According to DFT (PBE), Sr2AlTaO6 [P4/mmm] ((001) plane strained biaxially by +0.5%) (remark: doubtful) has an orientationally averaged effective hole mass (harmonic average) of 1.412 m_0.
According to rSCAN, NiIr2 [Immm] has an electronic density of states near the Fermi level (within about 0.2 eV) of 1.084 states/eV per atom and a mean carrier speed at the Fermi energy of 3.741 10⁵ m/s.
At the DFT (PBE) level, Fe5Pt3Ni2 [P4/mmm] (external pressure of 10 GPa) shows an electronic density of states near the Fermi level (within about 0.2 eV) of 0.663 states/eV per atom, a spin polarisation near the Fermi level of -37.92 % and a largest atomic spin magnetic moment of 2.682 Bohr magnetons.
According to PET-OMat-S (machine-learned potential), ordered Sn0.25Si0.75 [P-4m2] (at the lattice parameters of GeSi3) has a minimum optical phonon frequency ω_min at the Γ point (imaginary modes negative) of 59.98 cm-1.
At the PET-MAD-S 1.6 (machine-learned potential) level, CdSr3F8 [C2/m] shows a compression modulus of 81 GPa.
According to DFT (r2SCAN), Ru2MnSn [Fm-3m] (remark: not the ground state) has a net magnetization of 0.80 μB per atom.
According to hybrid DFT (HSE06), anatase-type SnO2 [I41/amd] has a calculated energy band gap of 2.93 eV. As measured, SnO2 (rutile, P42/mnm) has a band gap of 3.54 eV (298 K, direct).
According to DFT (PBE), In4NPAs2 [Pm] (under uniaxial strain of -1.2% in the [010] direction) has an atomic volume of 24.8 A^3/atom.
According to SCAN, YB6 [Pm-3m] has an electronic density of states near the Fermi level (within about 0.2 eV) of 0.117 states/eV per atom.
At the PET-MAD-S 1.6 (machine-learned potential) level, TaHfC2 [P-6m2] shows a heat of formation of -0.30 eV atom⁻¹.
At the Stillinger-Weber (force field) level, CdZnSe2 [R3m] (+1% biaxial strain in the (0001) plane) shows an atomic volume of 25.4 A^3/atom.
According to PBE+D3(BJ), HfTeSe [P-3m1] has an atomic volume of 26.3 A^3/atom.
According to rigid-ion Morse (force field), cubic BaZrO3 [Pm-3m] (-1.6% uniaxial strain along [110]) has a strain-induced change in total energy of 2.867 meV/atom and an applied uniaxial stress (σ > 0 for tension) of -3.892 GPa.
According to mBJ, InGa2Al3N6 [P3m1] (-3% uniaxial strain along [0001]) has an orientationally averaged effective hole mass (harmonic average) of 0.997 m_0.
According to PET-MAD-S 1.6 (machine-learned potential), GaB5N4As2 [Amm2] (remark: doubtful: it includes the strain energy of another functional's geometry) has a heat of formation of -0.11 eV atom⁻¹.
At the SCAN level, CoAg3Cu2 [P4mm] (at 4.5 GPa) shows a net magnetization of 0.29 μB per atom.
At the DFT (r2SCAN) level, hcp Ni (remark: doubtful) shows a net magnetization of 0.73 μB per atom. In the lab, Ni (fcc, Fm-3m) shows a saturation moment per atom of 0.61 μB (298 K).
According to MACE-MPA-0 (machine-learned potential), cubic perovskite PbHfO3 has a Hill-averaged shear modulus G_H of 86.55 GPa, an E_VRH of 222.4 GPa, an elastic modulus C11 of 318.5 GPa, an elastic modulus C12 of 99.32 GPa, an elastic modulus C44 of 73.87 GPa and a Poisson's ratio (Voigt–Reuss–Hill average) of 0.285.
According to DFT (PBE), RhAg2Cu2Al5 [Cm] has a heat of formation of -0.28 eV atom⁻¹.
According to PBE+D3(BJ), ZrCl4 [P2/c] (remark: doubtful) has an orientationally averaged effective hole mass (harmonic average) of 1.853 m_0.
According to DFT (PBEsol), LuPdIn [P-62m] ((0001) plane strained biaxially by -1%) has an atomic volume of 20.2 A^3/atom.
At the PBE+D3 level, alpha-Si3N4 [P31c] shows an orientationally averaged effective hole mass (harmonic average) of 1.399 m_0.
At the optB88-vdW level, WCo3 [Pm-3m] shows a net magnetization of 0.18 μB per atom.
At the DFT (PBE) level, CaHfAg7Hg3 [Pm] (remark: doubtful: it includes the strain energy of another functional's geometry) shows a heat of formation of -0.03 eV atom⁻¹.